Simulation summary

1. Mg2Zn5Te7 (Imm2), neutral zinc vacancy defect (site 2 of 3), pure-element reservoirs, 28-atom supercell: r²SCAN formation energy 2.83 eV
2. Ba4Bi2O (P21/m), neutral Bi vacancy (11-fold site), 28-atom cell, from the pure elements: PBEsol formation energy 3.00 eV